According to HSE06-D3(BJ)//r2SCAN+rVV10, the reaction Zn* + 2 HCl(g) + DME(g) → Zn vacancy holding 2 H + ZnCl2(DME)(g) (DME = 1,2-dimethoxyethane) at a top Zn atom (originally bonded to 3 O) on clean (10-10) facet of wurtzite-structure ZnO (1.34 nm² cell) (remark: not checked against measurements) has a net reaction energy per atom removed of -2.21 eV. According to DFT (r2SCAN), a Ga atom (neighbours O at 1.79, 1.85, 1.88 and 1.90 Å; nearest metal Zn at 3.05 Å; 7.38 Å from the defect) at an O vacancy holding one H (charge 0; as H on metal; the missing O was bonded to 2 Ga and 2 Zn; nearest metals Zn at 1.7 Å, Ga at 2.1 Å, Zn at 2.4 Å, Ga at 2.5 Å and Ga at 3.5 Å) in amorphous Ga-Zn oxide (Ga:Zn = 2:1) (remark: a learned potential made the glass; this form is never the stable one in HSE06) has a l = 0 component of the spin population in the atom's PAW augmentation sphere of 0.005 electrons, a spin-up minus spin-down p occupancy of the atom's PAW sphere of 0.004 electrons and a d-projected spin population within the atomic PAW sphere of 0.002 electrons. At the hybrid DFT (HSE06) level, a defect pair of a native nitrogen interstitial and a hydrogen interstitial defect in 2H-AlN (charge +1, spin 1/2, about C1 symmetry, nucleus: H with 1 N at 1.03 Å, part of the defect, 1.92 Å from the atom with the most spin) shows a ¹H HFC A_xx (principal value of smallest magnitude) of 2.64 MHz, a ¹H hyperfine parameter A_2 (principal values ordered by magnitude) of -20.0 MHz and a largest-magnitude eigenvalue of A(¹H) of -27.9 MHz. At the r2SCAN+rVV10 level, P21/c ZrO2 with 3.12% of the cations replaced by Ge and 3.12% by Ti (stress-free, one quasi-random Zr30GeTiO64 cell) (remark: not checked against measurements) shows an ε_∞ (mean) of 4.91. According to r2SCAN with HSE06 band edges + a polaron self-interaction correction, interstitial Mg in monoclinic ZrO2 in P21/c (remark: a lower state may be missing; the host's gap may be too narrow; the carriers probably lie mostly on the host's atoms) has a trap level E_t − E_v (2+/+) of 4.39 eV and a trap depth E_c − E_t (2+/+) of 0.82 eV. At the hybrid DFT (HSE06) level, a vacant zirconium site in zircon (ZrSiO4) (charge +1, spin 1/2, about C1 symmetry, nucleus: O with 1 Si at 1.60 Å and 2 Zr at 2.15 to 2.30 Å, 2.76 Å from the atom with the most spin) (remark: the state is in doubt) shows an oxygen-17 hyperfine interaction tensor eigenvalue closest to zero of 2.98 MHz, a ¹⁷O HFC principal value A_ii (second largest in magnitude) of 3.13 MHz, a principal component of A(¹⁷O) with the largest absolute value of -9.81 MHz and a core-polarization contribution to the ¹⁷O isotropic hyperfine coupling constant of 3.33 MHz. At the transition-state theory on optB88-vdW//r2SCAN+rVV10 level, the reaction N-H* + SiMe2(nOct)(NMe2) → N-SiMe2(nOct)* + HNMe2 (SiMe2(nOct)(NMe2) = (dimethylamino)dimethyl(octyl)silane) on amorphous Si3N4 with 4.3 NH2 and 4.3 NH per nm² (2.33 nm² cell, gas at 10 Pa) (remark: not checked against measurements; its edge-sharing tetrahedra may be unusually reactive; one patch of a glass that a learned potential made; the slab has a lower form) shows an Arrhenius-form activation energy for release of the gaseous product from the surface at 250 °C of 0.50 eV and a log10 of the desorption rate constant of the gaseous product in s⁻¹ at 250 °C of 12.2. According to HSE06 + transition-state theory with r2SCAN prefactors, hydrogen interstitial in melt-quenched amorphous InGaZnO4 (3 K/ps) (168-atom sample no. 3) (remark: a learned potential made the glass; the activation energy is too high, to judge by measurements) has a log10 D (cm²/s) at 100 °C, q = +1 of -16.4, a log10 D (cm²/s) at 200 °C, q = +1 of -13.3, a log10 D (cm²/s) at 300 °C, q = +1 of -11.4 and a log10 D (cm²/s) at 400 °C, q = +1 of -10.0. According to harmonic transition-state theory on optB88-vdW//rev-vdW-DF2, the step in which adsorbed HCOOH and adsorbed F react to give adsorbed HCOO and adsorbed HF on Ru(0001) (remark: the same calculation in rev-vdW-DF2 missed its lab check on barriers; a lower minimum lies just before the saddle) has a 200 °C forward rate constant per site at unit coverages, log10(k/s⁻¹) of 13.0, a 300 °C forward rate constant per site at unit coverages, log10(k/s⁻¹) of 13.1 and a 400 °C forward rate constant per site at unit coverages, log10(k/s⁻¹) of 13.1. At the r2SCAN+rVV10 level, wurtzite GaN co-doped with Zn (8.33% of cation sites) and Ti (8.33% of cation sites) (stress-free, one quasi-random Ga40Zn4Ti4N48 cell) shows a mean basal-plane Born effective charge of N (⊥ c) of -2.68 e and a mean Z*_33 of N (3 ∥ c) of -2.87 e. At the transition-state theory on optB88-vdW//r2SCAN+rVV10 level, the reaction SiMe3(NMe2) → SiMe3* + NMe2* (opening one of the surface's Si-O bonds; SiMe3(NMe2) = (dimethylamino)trimethylsilane) on α-cristobalite SiO2(101) at a coverage of 4.9 Cl nm⁻² (1.63 nm² cell, gas at 10 Pa) (remark: r2SCAN+rVV10 missed its lab check on sticking probabilities; the product can fall back, so it assumes a further step that takes 1 s; with estimated vibrations) shows a log10 of the net turnover frequency in s⁻¹ at 150 °C, neglecting competing reactions of -40.4, a log10 of the net turnover frequency in s⁻¹ at 250 °C, neglecting competing reactions of -35.8, a log10 of the net turnover frequency in s⁻¹ at 350 °C, neglecting competing reactions of -32.7 and a log10 of the net turnover frequency in s⁻¹ at 450 °C, neglecting competing reactions of -30.4. According to RPBE//rev-vdW-DF2, the step in which adsorbed MoO2I2 and adsorbed Al react to give adsorbed MoO2I and adsorbed AlI on Mo(321) (remark: this method puts whole depositions too far uphill) has a reaction energy at infinite separation of the adsorbed species of 0.05 eV. At the RPBE at r2SCAN's lattice level, a defect pair of a hydrogen interstitial defect and a vanadium substitutional on silicon in 4H-SiC in #186 (4H polytype, charge 0, Cs symmetry, local vibrational mode: the 3rd highest of 3, in a phonon gap) (remark: its lab check passed, but had no case like this) shows a harmonic vibrational wavenumber of 637 cm^-1. At the r2SCAN with HSE06 band edges level, interstitial Ru in GeSi3 in P-4m2 (an ordered alloy) (remark: a lower state may be missing; less sure for a partly filled d or f shell; this method missed its lab check) shows a trap level E_t − E_v (+/0) of 0.22 eV and a trap depth E_c − E_t (+/0) of 0.71 eV. At the r2SCAN+rVV10 with HSE06 band edges level, a silicon interstitial defect in ZnTe in #216 (remark: a lower state may be missing; spin-orbit coupling matters here, and is left out; a charge may not be stable) shows a trap level E_t − E_v (0/-) of 1.70 eV, a trap depth E_c − E_t (0/-) of 0.63 eV, a trap level E_t − E_v (-/2-) of 1.88 eV and a trap depth E_c − E_t (-/2-) of 0.44 eV. At the RPBE//r2SCAN+rVV10 level, the etch step (*Si)2(*SiH)SiH + H2O2(g) → (*Si)2SiH(OH) + *SiH(OH) (H2O2 breaking the Si-Si dimer bond) on Si(100)-(2×1), with one H on each dimer atom (1.18 nm² cell) (remark: r2SCAN+rVV10 missed its lab check on barriers; a higher saddle may lie on the way; a lower path may exist; other bonds change too; the etchant has already bound at the start; the saddle covers only part of the step; the saddle may be that of another motion) shows an activation barrier in the reverse direction of 5.00 eV.